Crystal  Space group  System  Method  Remark  Defect formation enthalpy ΔHf [eV]
Al₃GePt₄Y₂  P4̄m2  neutral Ge self-interstitial, vs. pure elements, 30 atoms/cell  HSE06  doubtful: it includes the strain energy of another functional's geometry  2.63
AlNbZn₂  P4/mmm  neutral N in an interstitial position, vs. pure elements, 32 atoms/cell  vdW-DF-cx  doubtful: it includes the strain energy of another functional's geometry  0.27
AlLiSe₂  Pna2₁  neutral Se-site vacancy (site 1 of 2), vs. pure elements, 32 atoms/cell  PBEsol  -  3.16
V2WTa2C5  R3m  neutral V vacancy (site 2 of 2), 40-atom cell, from the pure elements  HSE06  doubtful: it includes the strain energy of another functional's geometry  4.44
CMgScY₂  P4/mmm  neutral Mg-on-Sc antisite, vs. pure elements, 40 atoms/cell  PBEsol  -  0.80
HfNbPtS₆  P3m1  neutral Li in an interstitial position, vs. pure elements, 36 atoms/cell  mBEEF  doubtful: it includes the strain energy of another functional's geometry  -1.90
Th3P4-type As₄Pa₃  -  neutral As self-interstitial, 28-atom supercell, As-rich conditions  SevenNet-0 (machine-learned potential)  -  1.66
AsCaMg₂P  P3m1  neutral As self-interstitial, vs. pure elements, 30 atoms/cell  LDA  doubtful: it includes the strain energy of another functional's geometry  2.51